| compound | symmetry | system | functional | remark | result |
|---|---|---|---|---|---|
| MnCrAs | #129 | Mg_{Mn}, on 1 of 8 sublattice sites | r²SCAN | - | density of states N(E) averaged over approximately EF ± 0.4 eV 0.610 states/eV per atom; spin polarization ratio near the Fermi energy 0.09 %; total magnetization of the cell 4.905 μB; max. atomic spin moment ms 3.574 μB |
| Sn3Rh2RuMg3 | #189 | Mg_{i}^{0}, 27 atoms per supercell | rVV10 | - | density of states N(E) averaged over approximately EF ± 0.4 eV 0.447 states/eV per atom |
| AlFe3Y2 | #166 | - | LDA | - | density of states N(E) averaged over approximately EF ± 0.4 eV 1.196 states/eV per atom; spin polarization ratio near the Fermi energy -37.01 %; max. atomic spin moment ms 1.744 μB |
| HgSr2P2 | #36 | Na_{Sr} (5-fold site), doped with 5% sodium | PBEsol | - | calculated maximum gap around the Fermi energy 0.443 eV; calculated HOMO-LUMO gap 0.000 eV |
| MnSe | #119 | - | r²SCAN | - | max. atomic spin moment ms 4.383 μB |
| HfTi2V2N5 | I4/mmm | (001) surface, 10.6 Å film | WC | - | density of states N(E) averaged over approximately EF ± 0.2 eV 0.624 states/eV per atom |
| Zr6ZnN | P-1 | - | vdW-DF3-opt2 | - | density of states N(E) averaged over approximately EF ± 0.4 eV 0.871 states/eV per atom |
| V2SrO6 | #12 | - | r²SCAN | doubtful: two programs disagree under PBEsol | polycrystalline Poisson's ratio ν (Hill average) 0.249; polycrystalline longitudinal elastic wave velocity vl 5.933 km s⁻¹ |
| Y3RhPd2In2Sn | Cm | neutral Y vacancy (site 2 of 2), 27-atom cell, from the pure elements | r2SCAN+SOC | doubtful: it includes the strain energy of another functional's geometry | energy of formation 3.41 eV |
| ZrCl2Br2 | #13 | - | rev-vdW-DF2 | - | volume per atom 30.1 Å^3/atom |
| Hf4S7Se | - | v_{Hf}^{0} (site 2 of 4) in a sheet, 36 atoms per supercell | SCAN+rVV10 | doubtful | vacuum work function 6.60 eV |
| In3Ga6As8Te | Cm | close pair | r2SCAN+rVV10 | doubtful | pair interaction energy (negative = attractive) 0.258 eV |
| Al2ZnAu8 | #2 | (001) surface plane, 13.2 Å thick | r²SCAN | - | vacuum work function 4.91 eV |
| Zr6ON | P312 | - | WC | doubtful: it includes the strain energy of another functional's geometry | enthalpy of formation -1.32 eV per atom |
| Ni12Co5Fe | #65 | Fe_{Co}^{0} (site 2 of 3), 36-atom cell, μi = μi(pure element) | MACE-MPA-0 (machine-learned potential) | - | energy of formation -0.22 eV |
| Li9Si2Ge | #71 | - | r²SCAN | - | density of states N(E) averaged over approximately EF ± 0.4 eV 0.321 states/eV per atom; mixing energy relative to Li3Ge and Li3Si in the Fm-3m structure -0.033 meV/atom |